DFT (PBEsol) gives the band of the torsion of CH3 bonded to N (mixed with the skeletal bend at Hf bonded to three N and Si; motion of the slab's own bonds; 4 modes per cell) at the reacting site after the step Si-H* + Hf(NMe2)4 → Si-Hf(NMe2)3* + HNMe2 on hydrogen-covered (100) face of Si0.5Ge0.5 (2×1 phase, one H bound to each dimer atom) (1.2 nm² cell) (remark: one random arrangement of the alloy; the product may have lower forms) a harmonic vibrational frequency (intensity-weighted average) of 296 cm-1.